First-principles data

- amorphous In-Ga-Zn-O (In:Ga:Zn = 4:1:1), In atom (neighbours O at 2.07, 2.12, 2.13, 2.13 and 2.32 Å; nearest metal Zn at 3.10 Å; 4.06 Å from the defect) at an O vacancy (charge +1; the missing O was bonded to 2 In and 1 Ga; nearest metals In at 1.9 Å, In at 2.0 Å, Ga at 2.8 Å, In at 3.2 Å and In at 4.0 Å): HSE06 on r²SCAN geometries (remark: not checked against measurements; a learned potential made the glass; it may ionize in a larger cell; this method's Ga and In couplings were 30 to 70% too small in two measured radicals; the isotropic part lacks core polarization; this form is never the stable one in HSE06) isotropic ¹¹⁵In hyperfine coupling 109 MHz, principal ¹¹⁵In hyperfine value (smallest in size) 106 MHz, principal ¹¹⁵In hyperfine value (middle in size) 107 MHz, principal ¹¹⁵In hyperfine value (largest in size) 115 MHz
- amorphous In-Ga-Zn-O (In:Ga:Zn = 1:2:1), In atom (neighbours O at 2.06, 2.15, 2.15 and 2.35 Å; H at 1.86 Å; nearest metal Ga at 2.92 Å; 1.86 Å from the defect) at an O vacancy holding one H (charge 0; as H on metal; the missing O was bonded to 2 In and 1 Ga; nearest metals Zn at 1.7 Å, Ga at 1.9 Å, In at 2.4 Å, In at 2.5 Å and In at 3.8 Å): DFT (r2SCAN) (remark: not checked against measurements; a learned potential made the glass; it may ionize in a larger cell; this method's Ga and In couplings were 30 to 70% too small in two measured radicals; the isotropic part lacks core polarization; this form is never the stable one in HSE06) isotropic ¹¹⁵In hyperfine coupling 1900 MHz, principal ¹¹⁵In hyperfine value (smallest in size) 1849 MHz, principal ¹¹⁵In hyperfine value (middle in size) 1852 MHz, principal ¹¹⁵In hyperfine value (largest in size) 2000 MHz
- amorphous In-Ga-Zn-O (In:Ga:Zn = 1:1:4), In atom (neighbours O at 2.07, 2.12, 2.13, 2.16 and 2.29 Å; nearest metal Zn at 3.11 Å; 5.38 Å from the defect) at an O vacancy holding one H (charge 0; as H on metal; the missing O was bonded to 2 Ga and 2 Zn; nearest metals Zn at 1.4 Å, Ga at 1.9 Å, Ga at 2.3 Å, Zn at 2.6 Å and Zn at 3.0 Å): LAK on r²SCAN geometries (remark: not checked against measurements; a learned potential made the glass; the isotropic part lacks core polarization; this form is never the stable one in HSE06) isotropic ¹¹⁵In hyperfine coupling -43.0 MHz, principal ¹¹⁵In hyperfine value (smallest in size) -41.4 MHz, principal ¹¹⁵In hyperfine value (middle in size) -41.6 MHz, principal ¹¹⁵In hyperfine value (largest in size) -46.1 MHz
- low-density non-crystalline InGaZnO$_{4}$ (mass density 5.53 g/cm³), In atom (neighbours O at 2.12, 2.15 and 2.17 Å; H at 1.78 Å; nearest metal Ga at 3.34 Å; 1.78 Å from the defect) at an O vacancy holding one H (charge 0; as H on metal; the missing O was bonded to 4 In; nearest metals In at 2.1 Å, In at 2.2 Å, In at 2.6 Å, In at 2.7 Å and Ga at 3.6 Å): HSE06 on r²SCAN geometries (remark: not checked against measurements; a learned potential made the glass; this method's Ga and In couplings were 30 to 70% too small in two measured radicals; the isotropic part lacks core polarization; this form is never the stable one in HSE06) isotropic ¹¹⁵In hyperfine coupling 642 MHz, principal ¹¹⁵In hyperfine value (smallest in size) 573 MHz, principal ¹¹⁵In hyperfine value (middle in size) 574 MHz, principal ¹¹⁵In hyperfine value (largest in size) 779 MHz
- amorphous In-Zn oxide (In:Zn = 1:3), In atom (neighbours O at 2.06, 2.10, 2.12, 2.21 and 2.27 Å; nearest metal Zn at 3.09 Å; 4.78 Å from the defect) at an O vacancy (charge +1; the missing O was bonded to 1 In and 3 Zn; nearest metals In at 1.9 Å, Zn at 2.2 Å, Zn at 2.5 Å, Zn at 2.5 Å and In at 3.3 Å): HSE06 on r²SCAN geometries (remark: not checked against measurements; a learned potential made the glass; it may ionize in a larger cell; this method's Ga and In couplings were 30 to 70% too small in two measured radicals; the isotropic part lacks core polarization; this form is never the stable one in HSE06) isotropic ¹¹⁵In hyperfine coupling 212 MHz, principal ¹¹⁵In hyperfine value (smallest in size) 209 MHz, principal ¹¹⁵In hyperfine value (middle in size) 210 MHz, principal ¹¹⁵In hyperfine value (largest in size) 216 MHz
- amorphous In-Ga-Zn-O (In:Ga:Zn = 1:1:2), In atom (neighbours O at 2.09, 2.14, 2.15, 2.24 and 2.27 Å; nearest metal Zn at 2.83 Å; 2.19 Å from the defect) at an O vacancy (charge +1; the missing O was bonded to 1 In, 1 Ga and 2 Zn; nearest metals Zn at 1.8 Å, Ga at 1.9 Å, In at 2.2 Å, Zn at 2.4 Å and In at 3.4 Å): DFT (r2SCAN) (remark: not checked against measurements; a learned potential made the glass; it may ionize in a larger cell; this method's Ga and In couplings were 30 to 70% too small in two measured radicals; the isotropic part lacks core polarization; this form is never the stable one in HSE06) isotropic ¹¹⁵In hyperfine coupling 202 MHz, principal ¹¹⁵In hyperfine value (smallest in size) 183 MHz, principal ¹¹⁵In hyperfine value (middle in size) 185 MHz, principal ¹¹⁵In hyperfine value (largest in size) 236 MHz
- a-InZnO (In:Zn = 2:1), In atom (neighbours O at 2.14, 2.14, 2.19, 2.19, 2.20 and 2.31 Å; nearest metal Zn at 3.03 Å; 4.34 Å from the defect) at an O vacancy (charge +1; the missing O was bonded to 3 In; nearest metals In at 1.8 Å, In at 2.3 Å, In at 3.4 Å, In at 3.6 Å and In at 3.7 Å): DFT (r2SCAN) (remark: not checked against measurements; a learned potential made the glass; it may ionize in a larger cell; this method's Ga and In couplings were 30 to 70% too small in two measured radicals; the isotropic part lacks core polarization; this form is never the stable one in HSE06) isotropic ¹¹⁵In hyperfine coupling 103 MHz, principal ¹¹⁵In hyperfine value (smallest in size) 100 MHz, principal ¹¹⁵In hyperfine value (middle in size) 100 MHz, principal ¹¹⁵In hyperfine value (largest in size) 109 MHz
- a-InZnO (In:Zn = 1:1), In atom (neighbours O at 2.13, 2.14, 2.15, 2.21, 2.23 and 2.40 Å; nearest metal Zn at 3.01 Å; 3.5 Å from the defect) at an O vacancy (charge +1; the missing O was bonded to 3 In; nearest metals In at 1.9 Å, In at 2.1 Å, In at 2.7 Å, Zn at 3.0 Å and Zn at 3.3 Å): LAK on r²SCAN geometries (remark: not checked against measurements; a learned potential made the glass; the isotropic part lacks core polarization; this form is never the stable one in HSE06) isotropic ¹¹⁵In hyperfine coupling -29.4 MHz, principal ¹¹⁵In hyperfine value (smallest in size) -29.2 MHz, principal ¹¹⁵In hyperfine value (middle in size) -29.4 MHz, principal ¹¹⁵In hyperfine value (largest in size) -29.7 MHz
- amorphous In-Ga-Zn-O (In:Ga:Zn = 2:3:1), In atom (neighbours O at 2.04, 2.12, 2.16 and 2.49 Å; nearest metal Ga at 3.09 Å; 1.72 Å from the defect) with the most spin in its sphere at an O vacancy (charge +1; the missing O was bonded to 2 In and 1 Ga; nearest metals In at 1.7 Å, Ga at 1.8 Å, In at 2.5 Å, Ga at 2.9 Å and Zn at 3.0 Å): HSE06 on r²SCAN geometries (remark: not checked against measurements; a learned potential made the glass; this method's Ga and In couplings were 30 to 70% too small in two measured radicals; the isotropic part lacks core polarization; this form is never the stable one in HSE06) isotropic ¹¹⁵In hyperfine coupling 2281 MHz, principal ¹¹⁵In hyperfine value (smallest in size) 2211 MHz, principal ¹¹⁵In hyperfine value (middle in size) 2215 MHz, principal ¹¹⁵In hyperfine value (largest in size) 2417 MHz
- amorphous In-Ga-Zn-O (In:Ga:Zn = 5:1:3), In atom (neighbours O at 2.03, 2.07, 2.17, 2.23 and 2.25 Å; nearest metal In at 3.01 Å; 2.63 Å from the defect) at an O vacancy (charge +1; the missing O was bonded to 4 In; nearest metals In at 2.0 Å, In at 2.4 Å, In at 2.6 Å, In at 2.6 Å and Zn at 3.3 Å): HSE06 on r²SCAN geometries (remark: not checked against measurements; a learned potential made the glass; it may ionize in a larger cell; this method's Ga and In couplings were 30 to 70% too small in two measured radicals; the isotropic part lacks core polarization) isotropic ¹¹⁵In hyperfine coupling 97.0 MHz, principal ¹¹⁵In hyperfine value (smallest in size) 85.0 MHz, principal ¹¹⁵In hyperfine value (middle in size) 88.0 MHz, principal ¹¹⁵In hyperfine value (largest in size) 116 MHz
- amorphous In-Ga-Zn-O (In:Ga:Zn = 3:1:2), In atom (neighbours O at 2.05, 2.06, 2.10 and 2.15 Å; nearest metal Zn at 3.22 Å; 5.03 Å from the defect) at an O vacancy (charge +1; the missing O was bonded to 2 In and 1 Ga; nearest metals In at 1.9 Å, In at 2.1 Å, Ga at 2.3 Å, In at 3.3 Å and In at 3.7 Å): LAK on r²SCAN geometries (remark: not checked against measurements; a learned potential made the glass; it may ionize in a larger cell; the isotropic part lacks core polarization; this form is never the stable one in HSE06) isotropic ¹¹⁵In hyperfine coupling 56.9 MHz, principal ¹¹⁵In hyperfine value (smallest in size) 55.8 MHz, principal ¹¹⁵In hyperfine value (middle in size) 56.1 MHz, principal ¹¹⁵In hyperfine value (largest in size) 58.7 MHz
- a-InGaO (In:Ga = 1:1), In atom (neighbours O at 2.06, 2.12, 2.17, 2.19, 2.30 and 2.45 Å; nearest metal In at 3.16 Å; 5.32 Å from the defect) at an O vacancy (charge +1; the missing O was bonded to 2 In and 1 Ga; nearest metals In at 2.0 Å, Ga at 3.1 Å, In at 3.1 Å, Ga at 3.2 Å and Ga at 3.2 Å): DFT (r2SCAN) (remark: not checked against measurements; a learned potential made the glass; this method's Ga and In couplings were 30 to 70% too small in two measured radicals; the isotropic part lacks core polarization; this form is never the stable one in HSE06) isotropic ¹¹⁵In hyperfine coupling 58.1 MHz, principal ¹¹⁵In hyperfine value (smallest in size) 57.4 MHz, principal ¹¹⁵In hyperfine value (middle in size) 57.8 MHz, principal ¹¹⁵In hyperfine value (largest in size) 59.1 MHz
- a-InZnO (In:Zn = 1:5), In atom (neighbours O at 2.08, 2.09, 2.09 and 2.11 Å; nearest metal Zn at 2.99 Å; 2.49 Å from the defect) at an O vacancy (charge +1; the missing O was bonded to 1 In and 4 Zn; nearest metals Zn at 2.0 Å, Zn at 2.0 Å, Zn at 2.0 Å, In at 2.5 Å and Zn at 2.7 Å): DFT (r2SCAN) (remark: not checked against measurements; a learned potential made the glass; it may ionize in a larger cell; this method's Ga and In couplings were 30 to 70% too small in two measured radicals; the isotropic part lacks core polarization; this form is never the stable one in HSE06) isotropic ¹¹⁵In hyperfine coupling 121 MHz, principal ¹¹⁵In hyperfine value (smallest in size) 116 MHz, principal ¹¹⁵In hyperfine value (middle in size) 116 MHz, principal ¹¹⁵In hyperfine value (largest in size) 133 MHz
- amorphous In-Ga-Zn-O (In:Ga:Zn = 10:1:1), In atom (neighbours O at 1.97, 2.09, 2.10, 2.23 and 2.33 Å; nearest metal In at 3.13 Å; 2.97 Å from the defect) at interstitial H (charge 0; as H on metal; nearest metals Zn at 1.8 Å, In at 2.4 Å, Ga at 2.7 Å, In at 3.0 Å and Ga at 3.1 Å): HSE06 on r²SCAN geometries (remark: a learned potential made the glass; this method's Ga and In couplings were 30 to 70% too small in two measured radicals; the isotropic part lacks core polarization; this form is never the stable one in HSE06) isotropic ¹¹⁵In hyperfine coupling -26.7 MHz, principal ¹¹⁵In hyperfine value (smallest in size) -25.6 MHz, principal ¹¹⁵In hyperfine value (middle in size) -26.3 MHz, principal ¹¹⁵In hyperfine value (largest in size) -28.2 MHz
- amorphous In-Ga-Zn oxide (In:Ga:Zn = 3:2:1), In atom (neighbours O at 2.07, 2.09, 2.12 and 2.40 Å; nearest metal Ga at 2.92 Å; 2.31 Å from the defect) with the most spin in its sphere at an O vacancy holding one H (charge 0; as H on metal; the missing O was bonded to 3 In; nearest metals In at 2.0 Å, In at 2.3 Å, In at 2.5 Å, In at 3.0 Å and In at 3.5 Å): LAK on r²SCAN geometries (remark: not checked against measurements; a learned potential made the glass; it may ionize in a larger cell; the isotropic part lacks core polarization; this form is never the stable one in HSE06) isotropic ¹¹⁵In hyperfine coupling 2589 MHz, principal ¹¹⁵In hyperfine value (smallest in size) 2522 MHz, principal ¹¹⁵In hyperfine value (middle in size) 2525 MHz, principal ¹¹⁵In hyperfine value (largest in size) 2720 MHz
- amorphous In-Ga-Zn-O (In:Ga:Zn = 2:1:2), In atom (neighbours O at 2.16, 2.16, 2.16 and 2.19 Å; H at 1.96 and 2.18 Å; nearest metal Zn at 3.04 Å; 1.96 Å from the defect) at an O vacancy holding two H (charge +1; as two H on metals; the missing O was bonded to 3 In and 1 Zn; nearest metals In at 2.0 Å, Zn at 2.1 Å, In at 2.3 Å, In at 2.5 Å and Zn at 3.6 Å): HSE06 on r²SCAN geometries (remark: a learned potential made the glass; the structure isn't a minimum in HSE06; this method's Ga and In couplings were 30 to 70% too small in two measured radicals; the isotropic part lacks core polarization; this form is never the stable one in HSE06) isotropic ¹¹⁵In hyperfine coupling -261 MHz, principal ¹¹⁵In hyperfine value (smallest in size) -245 MHz, principal ¹¹⁵In hyperfine value (middle in size) -268 MHz, principal ¹¹⁵In hyperfine value (largest in size) -270 MHz
- amorphous In-Ga-Zn-O (In:Ga:Zn = 1:4:1), In atom (neighbours O at 2.00, 2.03, 2.08, 2.36 and 2.45 Å; nearest metal Ga at 3.01 Å; 4.17 Å from the defect) at interstitial H (charge 0; as H on metal; nearest metals Zn at 1.7 Å, Zn at 1.8 Å, Ga at 2.9 Å, Ga at 3.0 Å and In at 3.1 Å): DFT (r2SCAN) (remark: a learned potential made the glass; the structure isn't a minimum in HSE06; this method's Ga and In couplings were 30 to 70% too small in two measured radicals; the isotropic part lacks core polarization; this form is never the stable one in HSE06) isotropic ¹¹⁵In hyperfine coupling -24.7 MHz, principal ¹¹⁵In hyperfine value (smallest in size) -22.8 MHz, principal ¹¹⁵In hyperfine value (middle in size) -25.3 MHz, principal ¹¹⁵In hyperfine value (largest in size) -25.9 MHz
- amorphous In-Ga-Zn-O (In:Ga:Zn = 1:3:6), In atom (neighbours O at 2.08, 2.14, 2.16, 2.18 and 2.19 Å; nearest metal Zn at 2.93 Å; 3.89 Å from the defect) at an O vacancy holding one H (charge 0; as H on metal; the missing O was bonded to 1 In and 2 Zn; nearest metals Zn at 1.8 Å, In at 2.2 Å, Zn at 2.5 Å, Zn at 2.8 Å and Zn at 3.0 Å): HSE06 on r²SCAN geometries (remark: not checked against measurements; a learned potential made the glass; it may ionize in a larger cell; this method's Ga and In couplings were 30 to 70% too small in two measured radicals; the isotropic part lacks core polarization; this form is never the stable one in HSE06) isotropic ¹¹⁵In hyperfine coupling 165 MHz, principal ¹¹⁵In hyperfine value (smallest in size) 157 MHz, principal ¹¹⁵In hyperfine value (middle in size) 158 MHz, principal ¹¹⁵In hyperfine value (largest in size) 181 MHz
- a-InGaO (In:Ga = 1:2), In atom (neighbours O at 2.12, 2.13, 2.18, 2.21, 2.29 and 2.39 Å; nearest metal Ga at 3.25 Å; 4.34 Å from the defect) at interstitial H (charge 0; as H on metal; nearest metals Ga at 2.1 Å, Ga at 2.5 Å, In at 2.5 Å, Ga at 2.6 Å and Ga at 3.1 Å): DFT (r2SCAN) (remark: a learned potential made the glass; this method's Ga and In couplings were 30 to 70% too small in two measured radicals; the isotropic part lacks core polarization; this form is never the stable one in HSE06) isotropic ¹¹⁵In hyperfine coupling 34.0 MHz, principal ¹¹⁵In hyperfine value (smallest in size) 31.3 MHz, principal ¹¹⁵In hyperfine value (middle in size) 31.7 MHz, principal ¹¹⁵In hyperfine value (largest in size) 39.0 MHz
- amorphous In-Ga oxide (In:Ga = 2:1), In atom (neighbours O at 2.03, 2.07, 2.16, 2.19 and 2.21 Å; nearest metal Ga at 2.96 Å; 2.46 Å from the defect) at an O vacancy (charge +1; the missing O was bonded to 4 In; nearest metals In at 2.1 Å, In at 2.2 Å, In at 2.4 Å, In at 2.5 Å and Ga at 3.4 Å): HSE06 on r²SCAN geometries (remark: not checked against measurements; a learned potential made the glass; it may ionize in a larger cell; this method's Ga and In couplings were 30 to 70% too small in two measured radicals; the isotropic part lacks core polarization; this form is never the stable one in HSE06) isotropic ¹¹⁵In hyperfine coupling 249 MHz, principal ¹¹⁵In hyperfine value (smallest in size) 243 MHz, principal ¹¹⁵In hyperfine value (middle in size) 243 MHz, principal ¹¹⁵In hyperfine value (largest in size) 261 MHz
- a-InGaO (In:Ga = 1:5), In atom (neighbours O at 2.10, 2.11, 2.17, 2.18, 2.23 and 2.64 Å; nearest metal In at 3.24 Å; 3.74 Å from the defect) at an O vacancy holding one H (charge 0; as H on metal; the missing O was bonded to 1 In and 2 Ga; nearest metals Ga at 1.8 Å, Ga at 2.0 Å, In at 2.1 Å, Ga at 3.6 Å and Ga at 3.6 Å): DFT (r2SCAN) (remark: not checked against measurements; a learned potential made the glass; it may ionize in a larger cell; this method's Ga and In couplings were 30 to 70% too small in two measured radicals; the isotropic part lacks core polarization; this form is never the stable one in HSE06) isotropic ¹¹⁵In hyperfine coupling 139 MHz, principal ¹¹⁵In hyperfine value (smallest in size) 137 MHz, principal ¹¹⁵In hyperfine value (middle in size) 137 MHz, principal ¹¹⁵In hyperfine value (largest in size) 143 MHz
- amorphous In-Ga-Zn-O (In:Ga:Zn = 4:2:3), In atom (neighbours O at 2.05, 2.08, 2.11, 2.20 and 2.22 Å; H at 2.18 Å; nearest metal Ga at 3.23 Å; 2.18 Å from the defect) at interstitial H (charge 0; as H on metal; nearest metals In at 2.0 Å, In at 2.2 Å, Ga at 2.3 Å, In at 2.5 Å and In at 3.3 Å): LAK on r²SCAN geometries (remark: a learned potential made the glass; the isotropic part lacks core polarization; this form is never the stable one in HSE06) isotropic ¹¹⁵In hyperfine coupling -156 MHz, principal ¹¹⁵In hyperfine value (smallest in size) -151 MHz, principal ¹¹⁵In hyperfine value (middle in size) -154 MHz, principal ¹¹⁵In hyperfine value (largest in size) -163 MHz
- a-InZnO (In:Zn = 1:2), In atom (neighbours O at 2.10, 2.11, 2.17, 2.19 and 2.20 Å; nearest metal Zn at 2.90 Å; 5.07 Å from the defect) at an O vacancy (charge +1; the missing O was bonded to 1 In and 3 Zn; nearest metals Zn at 1.9 Å, Zn at 2.5 Å, In at 2.5 Å, Zn at 2.7 Å and Zn at 3.0 Å): HSE06 on r²SCAN geometries (remark: not checked against measurements; a learned potential made the glass; this method's Ga and In couplings were 30 to 70% too small in two measured radicals; the isotropic part lacks core polarization; this form is never the stable one in HSE06) isotropic ¹¹⁵In hyperfine coupling 35.7 MHz, principal ¹¹⁵In hyperfine value (smallest in size) 34.0 MHz, principal ¹¹⁵In hyperfine value (middle in size) 34.1 MHz, principal ¹¹⁵In hyperfine value (largest in size) 39.1 MHz
- amorphous In-Ga-Zn-O (In:Ga:Zn = 5:1:6), In atom (neighbours O at 2.09, 2.14, 2.16, 2.22 and 2.24 Å; nearest metal In at 3.30 Å; 4.43 Å from the defect) at an O vacancy (charge +1; the missing O was bonded to 1 In, 1 Ga and 1 Zn; nearest metals Zn at 1.7 Å, Ga at 1.9 Å, In at 2.7 Å, Zn at 3.3 Å and Zn at 3.3 Å): DFT (r2SCAN) (remark: not checked against measurements; a learned potential made the glass; it may ionize in a larger cell; this method's Ga and In couplings were 30 to 70% too small in two measured radicals; the isotropic part lacks core polarization; this form is never the stable one in HSE06) isotropic ¹¹⁵In hyperfine coupling 100 MHz, principal ¹¹⁵In hyperfine value (smallest in size) 98.0 MHz, principal ¹¹⁵In hyperfine value (middle in size) 99.0 MHz, principal ¹¹⁵In hyperfine value (largest in size) 103 MHz